We ran r²SCAN on Nb₃Co₂Al₃ (P6̄2m) and found that its transverse elastic wave velocity in the polycrystal is 3.734 km/s and its Debye temperature from elastic constants is 497.4 K.
We ran MACE-MPA-0 (machine-learned potential) on Li₂CuPS₄ (I4̄2m) and found that its G_VRH is 17.10 GPa, its Hill-averaged Young's modulus is 44.96 GPa, its C11 is 63.80 GPa, its C12 is 39.12 GPa, its C13 is 27.95 GPa and its C33 is 51.39 GPa.